r2SCAN on HSE06 geometries predicts that N incorporated on the O sublattice complexed with Si incorporated on the Hf sublattice in monoclinic HfO2 (P21/c) (charge +2, spin 1/2, on the O site with 3 Hf at a mean 2.08 Å, about C1 symmetry, nucleus: O with 1 Si at 1.71 Å and 2 Hf at 2.15 to 2.19 Å, 2.38 Å from the atom with the most spin) (remark: in a test radical the isotropic part was over 25% off the all-electron value) has an isotropic hyperfine parameter a for ¹⁷O of -26.1 MHz and an electron–nuclear dipolar coupling constant T for ¹⁷O (A∥ = A_iso + 2T) of -7.53 MHz. PBEsol on HSE06 geometries gives Ge incorporated on the Al sublattice complexed with a vacant O site in alpha-Al2O3 (charge -2, spin 1/2, about C1 symmetry, nucleus: O with 3 Al at 1.77 to 1.85 Å, 2.41 Å from the atom with the most spin) an isotropic hyperfine parameter a for ¹⁷O of -81.8 MHz, an electron–nuclear dipolar coupling constant T for ¹⁷O (A∥ = A_iso + 2T) of -13.8 MHz, a ¹⁷O quadrupole coupling constant of 2.19 MHz and an atomic spin population (Voronoi partitioning) of 0.100 electrons. r2SCAN on HSE06 geometries predicts that Ga incorporated on the Si sublattice complexed with P incorporated on the Si sublattice in α-quartz SiO2 (P3221) (charge -1, spin 1/2, about C1 symmetry, nucleus: O with 2 Si at 1.62 Å, 4.13 Å from the atom with the most spin) (remark: this charge is never the stable one; in a test radical the isotropic part was over 25% off the all-electron value) has an isotropic hyperfine parameter a for ¹⁷O of -6.79 MHz and an electron–nuclear dipolar coupling constant T for ¹⁷O (A∥ = A_iso + 2T) of -1.91 MHz. HSE06 hybrid DFT gives Cu incorporated on the Zn sublattice in zincite (ZnO) (charge 0, spin 1/2, about Cs symmetry, nucleus: O with 3 Zn at 1.96 to 1.97 Å and 1 Cu at 2.01 Å, 2.01 Å from the atom with the most spin) (remark: its structure isn't quite that of the measured centre) an isotropic hyperfine parameter a for ¹⁷O of -4.10 MHz, an electron–nuclear dipolar coupling constant T for ¹⁷O (A∥ = A_iso + 2T) of -4.13 MHz, a ¹⁷O quadrupole coupling constant of 0.62 MHz, an asymmetry parameter η of 0.77, an atomic spin population (Voronoi partitioning) of 0.020 electrons and a s-orbital spin population in the atom's PAW sphere of 0.001 electrons.